Computed values

[HSE06 hybrid DFT] intermetallic Y2Pt4InAl, (10-10) surface slab, roughly 8 Å in thickness, outermost Pt sites occupied by Ag: average DOS within approximately ±0.2 eV of the Fermi level = 0.438 states/eV per atom
[r2SCAN meta-GGA] intermetallic TaNb6Mo2 (C2/m, #12), (100) facet, slab thickness = 14.6 Å: average DOS within approximately ±0.2 eV of the Fermi level = 1.003 states/eV per atom